Computed values

r2SCAN+rVV10 predicts that the etch step SF6(g) → 3 F (each on 1 Re) + SF3 (near the surface, with no covalent bond to it), where the SF3 is held as a cation (SF6 breaking its S-F bond) on bare Re(0001) (1.05 nm² cell) has a q$_{Bader}$(S, reacting atom) at the TS of 3.46 e and a q$_{Bader}$(F, reacting atom) at the TS of -0.62 e. r2SCAN+rVV10 predicts that the reaction [C2H4S2]H* + Ru(EtCp)2 → [C2H4S2]Ru(EtCp)* + EtCpH (Ru(EtCp)2 = bis(ethylcyclopentadienyl)ruthenium) at a full inhibitor layer of 1,2-ethanedithiol (bound by ethanedithiol → C2H5S2* + ½ H2; 3.2 per nm²) on bare Ru(0001) (1.57 nm² cell) has a q$_{Bader}$ of the reacting S atom at the transition state of -0.20 e, a q$_{Bader}$ of the reacting H atom at the transition state of 0.17 e, a q$_{Bader}$ of the reacting Ru atom at the transition state of 0.67 e and a q$_{Bader}$ of the reacting C atom at the transition state of -0.13 e. r2SCAN+rVV10 predicts that the reaction [C2H5S]* + Ru(tmm)(CO)3 → [C2H5S]Ru(tmm)(CO)2* + CO (Ru(tmm)(CO)3 = tricarbonyl(trimethylenemethane)ruthenium) at a full inhibitor layer of ethanethiol (bound by EtSH → C2H5S* + ½ H2; 5.0 per nm²), less one molecule per cell, on clean TiN(100) surface (1.78 nm² periodic slab model) (remark: an unconfirmed saddle) has a q$_{Bader}$ of the reacting S atom at the transition state of -0.49 e, a q$_{Bader}$ of the reacting Ru atom at the transition state of 0.87 e and a q$_{Bader}$ of the reacting C atom at the transition state of 1.12 e. r2SCAN+rVV10 predicts that the reaction OctSH → C8H17S* + H* (OctSH = 1-octanethiol) on clean (110) surface of tungsten (1.48 nm² periodic slab model) (remark: crowded by its periodic images) has a q$_{Bader}$ of the reacting S atom at the transition state of -0.39 e and a q$_{Bader}$ of the reacting H atom at the transition state of -0.06 e. r2SCAN+rVV10 predicts that the reaction BuSH → SBu* + H* (by S-H scission; BuSH = butanethiol) on clean (0001) surface of cobalt (0.84 nm² periodic slab model) has a q$_{Bader}$ of the reacting S atom at the transition state of -0.24 e and a q$_{Bader}$ of the reacting H atom at the transition state of -0.03 e. r2SCAN+rVV10 predicts that the etch step SF6(g) → 3 F (each on 1 W) + SF3 (near the surface, with no covalent bond to it), where the SF3 is held as a cation (SF6 breaking its S-F bond) on bare WC(0001), ending in W (in-plane supercell area: 0.88 nm2) has a q$_{Bader}$(S, reacting atom) at the TS of 3.62 e and a q$_{Bader}$(F, reacting atom) at the TS of -0.65 e. r2SCAN+rVV10 gives the reaction [C4H9S]* + Hf(MeCp)2Me2 → Me* + [C4H9S]Hf(MeCp)2Me (Hf(MeCp)2Me2 = dimethylbis(methylcyclopentadienyl)hafnium) at a full inhibitor layer of butanethiol (bound by BuSH + OH* → C4H9S* + H2O; 3.3 per nm²), less one molecule per cell, on a-HfO$_{2}$ (6.7 OH/nm²) (1.19 nm² periodic slab model) (remark: one patch of a glass that a learned potential made) a q$_{Bader}$ of the reacting S atom at the transition state of -0.68 e and a q$_{Bader}$ of the reacting C atom at the transition state of -0.56 e. r2SCAN+rVV10 predicts that the reaction CF3C2H4SH → C3H4F3S* + H* (by S-H scission) on clean (110) surface of molybdenum (1.12 nm² periodic slab model) has a q$_{Bader}$ of the reacting S atom at the transition state of -0.36 e and a q$_{Bader}$ of the reacting H atom at the transition state of -0.05 e.